Calculated properties

At the GW (G0W0 from r2SCAN) level, huntite-type lanthanum iron borate shows a calculated band gap of 3.75 eV. According to r2SCAN+U, orthorhombic ferric molybdate has an average Bader charge of Fe of 2.07 e, an average Bader charge of Mo of 2.81 e and an average Bader charge of O of -1.05 e.